| Formula | Space group | Case | Functional | Result |
|---|---|---|---|---|
| AlV3O6 | R3 | +1.2% uniaxial strain along [0001] | GGA-PBE | V/N 9.9 Å3/atom |
| strontium aluminum hafnium oxide SrAl2HfO6 | P4/mmm | - | r²SCAN | electron effective mass m* 0.60 m_e |